Simulation summary

1. cryolite-type sodium aluminum hexahydride, positive charge carriers (holes): HSE06 + spin-orbit coupling thermopower at 600 K for a doping level of 1e+18 cm⁻³ 680 μV K⁻¹, thermopower at 600 K for a doping level of 1e+19 cm⁻³ 482 μV K⁻¹, thermopower at 600 K for a doping level of 1e+20 cm⁻³ 286 μV K⁻¹, thermopower at 600 K for a doping level of 1e+21 cm⁻³ 114 μV K⁻¹
2. Cd$_{7}$HgTe$_{8}$ (F$\bar{4}$3m), n-type conduction: r2SCAN + spin-orbit coupling (remark: The undoped crystal's own electrons and holes change the coefficient by 10 μV/K or more up to 10¹⁸ per cm³ at 900 K, and the second set's often at heavier doping and lower temperature too. Those values hang on the gap, and on giving electrons and holes the same relaxation time. r2SCAN usually makes a gap too narrow. HSE06 gives these bands a gap of 1.00 eV) thermopower at 600 K for a doping level of 1e+18 cm⁻³ -261 μV K⁻¹, thermopower at 600 K for a doping level of 1e+19 cm⁻³ -107 μV K⁻¹
3. ZnHfF6 (Fm-3m), holes: r2SCAN + spin-orbit coupling thermopower at 600 K for a doping level of 1e+18 cm⁻³ 820 μV K⁻¹, thermopower at 600 K for a doping level of 1e+19 cm⁻³ 622 μV K⁻¹, thermopower at 600 K for a doping level of 1e+20 cm⁻³ 424 μV K⁻¹, thermopower at 600 K for a doping level of 1e+21 cm⁻³ 226 μV K⁻¹
4. AlLi$_{5}$S$_{4}$ (P2$_{1}$/m), n-type conduction: HSE06 + spin-orbit coupling thermopower at 600 K for a doping level of 1e+18 cm⁻³ -567 μV K⁻¹, thermopower at 600 K for a doping level of 1e+19 cm⁻³ -372 μV K⁻¹, thermopower at 600 K for a doping level of 1e+20 cm⁻³ -200 μV K⁻¹, thermopower at 600 K for a doping level of 1e+21 cm⁻³ -71 μV K⁻¹